Simulation summary

formula; space group; system; method; remark; CBM effective mass [mₑ]
chalcopyrite ZnGeP₂; -; -1% isotropic strain within the (001) plane; DFT-r2SCAN; -; 0.34
GeSnS₂Se₂; P3m1, No. 156; -; DFT-r2SCAN; -; 0.37
LaAlO₃; Imma, No. 74; -3% isotropic strain within the (001) plane; PBE+D3; -; 0.67
MgCdSnGeO6; R3; -; GLLB-SC; -; 0.29
PbNb2O6; R3; -; DFT-PBEsol; doubtful; 5.51
Zn2GaAl3O8; Cm; -1.5% biaxial strain in the (001) plane; DFT-PBE; -; 0.30
RbLaO₂; R-3m, No. 166; -; MS2; -; 0.66
In₃GaP₄; R3m, No. 160; -; DFT-r2SCAN; -; 0.11